Simulation summary

With ωB97M-V/SMD//B3LYP-D4, we obtain for the aqueous cleavage of the Si-H bond of SiH-H on an edge of a ten-atom cage cut from silicon and capped with H, as on a (100) face (a cluster model of silicon) by water (3 further explicit waters, in pure water, direct path with no adduct) (remark: this method missed its lab check) a free energy of the pre-reaction complex with respect to the isolated reactants at 25 °C of 20.6 kJ/mol, a Gibbs energy of activation Δ‡G from separated reactants (silicon–oxygen bond formation, silicon–hydrogen bond cleavage and 4 hydrogen transfers, T = 25 °C) of 134.1 kJ/mol and a G(product complex) − G(separated reactants) at 25 °C of -32.7 kJ/mol.

Calculations on Al(C2H5)3 on the Al-terminated CuAl2(001) slab (θ phase, initial Cu adatom density 21.9 per nm²) (A = 1.46 nm²) with RPBE//rev-vdW-DF2 (remark: the same calculation in rev-vdW-DF2 missed its lab check on clean surfaces; the surface itself rearranges; the layer rearranges into a lower form than its reference; an adsorbed state may be short-lived; the layer has a lower arrangement that the search missed; the layer is metastable) yield an adsorption energy E_ads (negative = bound) of -0.23 eV and a ΔΔE_ads vs. clean surface (positive = weaker binding) of -0.22 eV.

With HSE06-D3(BJ)//r2SCAN+rVV10, we obtain for the reaction Ru(EtCp)2 → C14H17Ru* + H* (by C-H scission, and then H2O leaves to the gas; Ru(EtCp)2 = bis(ethylcyclopentadienyl)ruthenium) at a full inhibitor layer of acetylacetone (enol) (bound by Hacac + OH* → C5H7O2* + H2O; 2.8 per nm²), less one molecule per cell, on Co native oxide surface model: wurtzite CoO(0001), 5.7 OH/nm², all bridging (supercell area of 1.40 nm²) (remark: not checked against measurements; an unconfirmed saddle) an energy of the transition state with respect to the separated reactants of 0.44 eV, a reaction barrier from the adsorbed state of 1.32 eV and a change in transition-state energy on inhibition, inhibited minus uninhibited, most favourable site on each surface of 0.30 eV.

With r2SCAN, we obtain for an O atom (bonded to 3 In and 1 Zn; 3.84 Å from the defect) at interstitial H (charge -1; as a hydroxyl; nearest metals Zn at 2.5 Å, Zn at 2.6 Å, In at 2.6 Å, In at 2.8 Å and Ga at 2.8 Å) in amorphous InGaZnO_x (In/Ga/Zn molar ratio 2/1/1) (remark: not checked against measurements; a learned potential made the glass; metals trap two of the electrons, and in HSE06 such forms are almost never as stable as charge +1; includes a lasting rearrangement of the glass; without the cell's charged background, about 0.2 eV higher per unit of positive charge; with the core hole its sign may differ) an initial-state contribution to the O 1s binding energy shift from the average over O atoms in the defect-free film of -0.01 eV and an initial-state ΔBE(O 1s) vs. the same atom without the defect of -0.29 eV.

With rev-vdW-DF2, we obtain for the reaction NO* → N* + O* on Si-terminated MnP-type RhSi(011) (axes b < a < c) (remark: not checked against measurements) a surface reaction energy ΔE, each adsorbate in its own cell of -1.12 eV.

With LAK on r2SCAN geometries, we obtain for an O atom (bonded to 3 In and 1 Zn; to 4 In and 1 Zn without the defect; 3.78 Å from the defect) at interstitial H (charge -1; as H on metal; nearest metals Zn at 1.7 Å, In at 1.8 Å, Zn at 2.7 Å, Zn at 2.8 Å and Zn at 2.8 Å) in a-In-Zn-O (cation ratio In:Zn = 1:1) (remark: such values missed their lab check; a learned potential made the glass; usually not the lowest form at this charge) a ¹⁷O quadrupolar coupling constant C_Q of 3.44 MHz.

With harmonic transition-state theory on r2SCAN+rVV10//rev-vdW-DF2, we obtain for CH3CH(CH3)NCH2(ads) → CH3CH(CH3)NCH(ads) + H(ads) on CoAl(110) with mixed Al/Co termination (remark: the same calculation in rev-vdW-DF2 missed its lab check on barriers; the slab's lower magnetic state isn't used) a log10 of the reverse rate constant in s⁻¹ at 300 °C, per site at unit coverages of 6.9 and a reactive sticking coefficient at 300 °C (log10) of 0.0.

With rev-vdW-DF2, we obtain for Co_Se in free-standing monolayer 2H-MoSe2 (remark: such values missed their lab check) a donor level (+/0) above E_v of 0.00 eV, a donor level (+/0) below E_c of 1.49 eV and a vacuum-referenced (+1/0) charge transition level of -5.53 eV.

With B2GP-PLYP-D3(BJ)//ωB97X-D3(BJ), we obtain for the gas-phase dissociative electron attachment e⁻ + Mg(NEt2)(OH) → Mg(NEt2)⁻ + OH (remark: not checked against measurements) a reaction threshold energy from thermochemistry at 0 K of 3.74 eV.

Calculations on the gas-phase dissociative ionization e⁻ + ZnMe2(NHMe2) → ZnMe2 + HNMe2⁺ + 2 e⁻ with r2SCAN-D4//ωB97X-D3(BJ) (remark: not checked against measurements) yield a reaction threshold energy from thermochemistry at 0 K of 8.35 eV.

With optB88-vdW//r2SCAN+rVV10, we obtain for the reaction RuO4 → RuO3* + O* at a full inhibitor layer of trimethoxy(propyl)silane (bound by Si(nPr)(OMe)3 → SiC6H15O3* + ½ H2; 1.9 per nm²), less one molecule per cell, on clean ruthenium (0001) surface (supercell area of 1.57 nm²) (remark: not checked against measurements; its electronic state is in doubt) a ΔE_rxn (separated reactants → adsorbed products) of -5.13 eV.

With ωB97M-V//ωB97X-D3(BJ), we obtain for the gas-phase dissociation SiF3(OMe)⁺ → SiF2(OMe) + F⁺ (remark: not checked against measurements) a ΔE_diss(0 K) of 13.34 eV.

With scalar-relativistic ωB97M-V, we obtain for the isolated neutral Ca–Co diatomic system (lowest electronic state found, relative to the separated-atom limit) (remark: not checked against measurements) a pair interaction energy at an interatomic distance of 0.5 Å of 1020.8 eV, a pair interaction energy at an interatomic distance of 0.6 Å of 536.3 eV, a pair interaction energy at an interatomic distance of 0.7 Å of 289.1 eV, a pair interaction energy at an interatomic distance of 0.8 Å of 164.2 eV, a pair interaction energy at an interatomic distance of 0.9 Å of 97.59 eV and a pair interaction energy at an interatomic distance of 1 Å of 59.52 eV.

Calculations on an In atom (neighbours O at 2.06, 2.13, 2.18, 2.19, 2.26 and 2.46 Å; nearest metal Zn at 2.97 Å; 5.59 Å from the defect) at an O vacancy (charge +1; the missing O was bonded to 2 In and 1 Ga; nearest metals In at 1.9 Å, In at 2.0 Å, Ga at 2.1 Å, Ga at 2.9 Å and In at 3.5 Å) in amorphous InGaZnO4 of low density (5.24 g/cm³) with r2SCAN (remark: a learned potential made the glass; this form is never the stable one in HSE06) yield a spin-up minus spin-down s-electron count in the atomic PAW sphere of 0.003 electrons, a p spin population ρ_p inside the atom's PAW sphere of 0.002 electrons and a n_d↑ − n_d↓ in the atom's PAW sphere of 0.001 electrons.

Calculations on an O atom (bonded to 1 In, 1 Ga and 1 Zn; 1.86 Å from the defect) at interstitial H (charge -1; as a hydroxyl; nearest metals Ga at 2.3 Å, Zn at 2.5 Å, Zn at 2.5 Å, Zn at 2.5 Å and Ga at 2.6 Å) in amorphous InGaZnO_x (In/Ga/Zn molar ratio 4/2/3) with LAK on r2SCAN geometries (remark: such values missed their lab check; a learned potential made the glass; it may ionize in a larger cell; metals trap two of the electrons, and in HSE06 such forms are almost never as stable as charge +1) yield a ¹⁷O quadrupolar coupling constant C_Q of -3.15 MHz.

With r2SCAN, we obtain for an In atom (bonded to 6 O at 2.03 to 2.49 Å) in amorphous InGaZnO_x (In/Ga/Zn molar ratio 1/2/1) (pristine structure from quench run 3) (remark: such values missed their lab check, which had only other elements; a learned potential made the glass) a ¹¹⁵In nuclear quadrupole coupling constant (C_Q) of -406 MHz and an asymmetry parameter of the nuclear quadrupole interaction of 0.61.

With PBEsol, we obtain for atomic nitrogen adsorbed on the (111) surface of Cu (No. 225) (hcp-bound N at the foot of the A step (2 Cu_terrace, 1 Cu_foot), unreconstructed (557) vicinal with 12.4 Å wide terraces, step coverage 1 N per 7.6 Å) a height relative to the unrelaxed step edge of -0.99 Å, a lateral position relative to the bulk-terminated step edge (lower-terrace side positive) of 3.04 Å and a shortest N-Cu interatomic distance of 1.81 Å.

With optB88-vdW//rev-vdW-DF2, we obtain for the reaction Co(Me-amd)2(g) + 2/3 Si3H8(g) → CoSi2(s) + HMe-amd(g) + CH3NCNCH3(g) + 1/2 C2H4(g) + 8/3 H2(g) (HMe-amd: N,N'-dimethylacetamidine, Me-amd: N,N'-dimethylacetamidinate) (remark: this method missed its lab check, putting depositions too far uphill) a ΔE_el for the reaction of -1.11 eV, a Gibbs free energy of reaction at 200 °C and 1 bar partial pressure of each gas of -3.16 eV, a Gibbs free energy of reaction at 300 °C and 1 bar partial pressure of each gas of -3.55 eV and a Gibbs free energy of reaction at 400 °C and 1 bar partial pressure of each gas of -3.94 eV.

With scalar-relativistic MP2, we obtain for the isolated neutral K–Pb diatomic system (lowest electronic state obtained, classical binary collision, repulsive part of the potential only, energy in the centre-of-mass frame) (remark: not checked against measurements; less sure, as one determinant describes the pair poorly) a momentum-transfer cross section at 3000 eV of 0.823 Å².

With HSE06-D3(BJ)//r2SCAN+rVV10, we obtain for the reaction N-H* + SiMe3(NMe2) → N-SiMe3* + HNMe2 (first ligand exchange) on NH2/NH-terminated β-Si3N4(10-10) (4.5 NH2 nm⁻², 4.5 NH nm⁻²) (surface supercell of 1.32 nm²) (remark: not checked against measurements) an E_ads before reaction (negative = bound) of -0.80 eV, an E_rxn (separated products vs. separated reactants) of -0.16 eV, an E_rxn at the most stable site found (separated products vs. separated reactants) of -0.28 eV, a reaction energy excluding product desorption (separated reactants to adsorbed products) of -0.65 eV and an energy of desorption of the gaseous product of 0.49 eV.

Calculations on a Zn atom (neighbours O at 1.93, 1.97, 2.03 and 2.08 Å; nearest metal Zn at 2.86 Å; 4.25 Å from the defect) at an O vacancy (charge +1; the missing O was bonded to 2 Ga and 1 Zn; nearest metals Ga at 1.6 Å, Ga at 1.9 Å, Zn at 2.2 Å, Zn at 3.0 Å and Zn at 3.4 Å) in a-Ga-Zn-O (cation ratio Ga:Zn = 1:5) with HSE06 on r2SCAN geometries (remark: not checked against measurements; a learned potential made the glass; the structure isn't a minimum in HSE06; the isotropic part lacks core polarization; this form is never the stable one in HSE06) yield an isotropic HFCC of ⁶⁷Zn of 6.6 MHz, a smallest-magnitude ⁶⁷Zn A-tensor principal component of 6.1 MHz, a ⁶⁷Zn hyperfine principal value (intermediate in magnitude) of 6.2 MHz and a principal ⁶⁷Zn HFCC (largest in magnitude) of 7.5 MHz.

Calculations on a vacancy on B's site in cubic BAs (F-43m) (charge -3, no free-carrier scattering) with PBEsol (partly with r2SCAN force constants) + T-matrix and Boltzmann transport (remark: the same calculation in r2SCAN missed its lab check on dopants that give free carriers; from a small supercell, whose images affect the defect strongly; a lower structure may have been missed; this charge state may not be the stable one) yield a defect concentration for a 10% reduction in lattice thermal conductivity at 300 K of 3.5e+17 cm^-3 and a defect concentration for a 50% reduction in lattice thermal conductivity at 300 K of 3.7e+18 cm^-3.

With PBE0-D3(BJ)/SMD//B3LYP-D4, we obtain for the aqueous reaction Si(NH2)F2-N(SiH3)2 + HF2⁻ (Si–N scission, SiN_x cluster model) (associative pathway, 3 additional explicit waters, etchant concentration 1 mol/L) (remark: this method missed its lab check) a G(product complex) − G(separated reactants) at 25 °C of -86.8 kJ/mol.

Calculations on a Ga atom (bonded to 5 O at 1.88 to 2.07 Å) in a-In-Ga-O (cation ratio In:Ga = 1:2) (pristine structure from quench run 1) with LAK on r2SCAN geometries (remark: such values missed their lab check; a learned potential made the glass) yield a quadrupole interaction constant C_Q of the ⁷¹Ga nucleus of 23.8 MHz.

Calculations on acetylacetone (enol) adsorbed on AlN(0001) slab in which three of every four top aluminum atoms carry NH2 and the fourth carries NH3 (at a gas pressure of 10 Pa, in a 1.00 nm² simulation cell) with transition-state theory on rev-vdW-DF2//r2SCAN+rVV10 (remark: not checked against measurements; the polar slab has an unscreened field) yield a log10 of the equilibrium fractional coverage by the intact molecule at 250 °C, ignoring reactions of -8.4.

With HSE06 (partly with r2SCAN force constants) + T-matrix and Boltzmann transport, we obtain for Ti on Ga's site in zinc-blende GaAs (F-43m) (charge +1, no free-carrier scattering, 1e20 defects/cm³) (remark: the same calculation in r2SCAN missed its lab check on dopants that give free carriers; from a small supercell, whose images affect the defect strongly) a mean phonon-defect scattering rate at 0.5 THz (mass perturbation only) of 0.0010 ns⁻¹, a mean phonon-defect scattering rate at 1 THz (mass perturbation only) of 0.019 ns⁻¹, a mean phonon-defect scattering rate at 1.5 THz (mass perturbation only) of 0.13 ns⁻¹, a mean phonon-defect scattering rate at 2 THz (mass perturbation only) of 0.94 ns⁻¹, a mean phonon-defect scattering rate at 3 THz (mass perturbation only) of 5.6 ns⁻¹ and a mean phonon-defect scattering rate at 4 THz (mass perturbation only) of 0.87 ns⁻¹.

With r2SCAN, we obtain for B-doped 4H-SiC (P6₃mc, 1.3×10²¹ cm⁻³, 2.78% of C sites substituted) (periodic array of neutral dopants, site beside 4 Si (quasi-cubic), at the undoped r2SCAN lattice, a competing form, moved to the site beside 4 Si (hexagonal), site symmetry 3m) (remark: not checked against measurements) an energy relative to the preferred configuration with 3m site symmetry of 0.05 eV, a mean NN distance d_NN of B of 1.934 Å, a minimum nearest-neighbour distance of B of 1.922 Å, a maximum nearest-neighbour distance of B of 1.938 Å, a magnitude of the B off-centring from the lattice site of 0.02 Å and a magnetic moment per impurity atom of 0.67 μ_B.

With CCSD(T)//ωB97X-D3(BJ), we obtain for gaseous CHClBrI (name: bromochloroiodomethane) a vertical ionization potential of 9.76 eV.

Calculations on Ag substituting for Si (Ag_{Si}) in alpha-quartz SiO2 (No. 154) (charge 0, spin 1/2, about C2 symmetry, nucleus: Ag with 4 O at 1.89 to 2.05 Å, part of the defect, 2.05 Å from the atom with the most spin) with r2SCAN on HSE06 geometries (remark: HSE06, which gave the structure, may spread the hole too far) yield a Voronoi spin population of the atom of 0.199 electrons.

With PBEsol ΔSCF on r2SCAN+rVV10 geometries, we obtain for a C atom (in C4MoO4; bonded to O and Mo, and to Rh of the surface) of reacted Mo(CO)6 (split into C4MoO4 (on Rh) and 2 × CO (on Rh)) on adsorbate-free Rh(111) (1.01 nm⁻² coverage) (remark: not checked against measurements; other products may be lower) a chemical shift ΔE_b of the C 1s photoelectron line after adding the work function of the surface without adsorbates, taking C attached to O and Mo in gas-phase Mo hexacarbonyl as zero of -2.89 eV.

With HSE06, we obtain for interstitial vanadium in diamond cubic Si (charge +1, spin 2, about D2d symmetry, nucleus: Si with 4 Si at 2.35 to 2.42 Å and 1 V at 2.75 Å, 2.75 Å from the atom with the most spin, mean of 2 alike) (remark: the ground state is unsure; the isotropic part lacks core polarization) an eigenvalue of A(²⁹Si) closest to zero of -2.59 MHz, a ²⁹Si principal hyperfine coupling constant (intermediate in magnitude) of 3.56 MHz and a silicon-29 hyperfine interaction along the principal axis of strongest coupling of 3.67 MHz.

With r2SCAN+rVV10, we obtain for an R-stacked MoSe2(top)/WSe2(bottom) bilayer in the AbA CaC registry (bottom-up stacking notation, uppercase anions, strained into a commensurate 1×1 cell, clamped-ion calculation with symmetric dual-gate doping and 300 K carriers) (remark: not checked against measurements) a ΔF_el relative to AbA BcB stacking (n_e = 3×10¹³ cm⁻²) of 0.19 meV per unit cell.